First-principles data

* N1 Ti1 (Fm-3m, cubic), relaxed [100] tensile loading at a fixed hydrostatic pressure of 4 GPa, with the pressurized crystal as the stress and strain reference: r²SCAN true tensile stress at 1% strain 5.88 GPa, true tensile stress at 2.5% strain 13.4 GPa, true tensile stress at 5% strain 23.1 GPa, true tensile stress at 7.5% strain 30.1 GPa
* fragmentation of a free RhF molecule into atomic rhodium and the F⁻ anion upon electron capture: PBE0-D3(BJ)//ωB97X-D3(BJ) (remark: not checked against measurements; a ground state's spin is unsure; an atom's spin-orbit lowering may be too small) thermodynamic threshold (T = 0 K) 0.63 eV
* one Mo atom on free-standing graphene with a six-atom hole (one ring) whose 6 rim atoms are replaced by N, where it lands, in a periodic sheet of 66 atoms: r²SCAN+rVV10 work function Φ from the vacuum level on the atom's side 4.01 eV
* the gas-phase ligand exchange Ni(CH2CHCH2)Cp + AlH3 → NiHCp + AlH2(CH2CHCH2): transition-state theory with Eckart tunneling on PBE0-D3(BJ)//ωB97X-D3(BJ) (remark: not checked against measurements; in ωB97M-V at 300 °C it's limited by the products' separation, so only an upper bound; part of the path wasn't followed, so the barrier may be higher; needs a change of spin, so may be far slower; overstated, as the saddle lies below the reactants) log10(k∞/cm³ molecule⁻¹ s⁻¹) at 100 °C on the triplet surface -15.4, log10(k∞/cm³ molecule⁻¹ s⁻¹) at 200 °C on the triplet surface -13.4, log10(k∞/cm³ molecule⁻¹ s⁻¹) at 300 °C on the triplet surface -12.1, log10(k∞/cm³ molecule⁻¹ s⁻¹) at 400 °C on the triplet surface -11.2